Computed values

With PBE+D3(BJ), we obtain for AsSb3STe2Se3 (No. 8) a ⟨dNN⟩ (As site, 5-fold coordination) of 2.740 angstrom.

With r2SCAN meta-GGA, we obtain for TaNb2AsO10 (No. 6) a ⟨dNN⟩ (As site, 5-fold coordination) of 1.781 angstrom.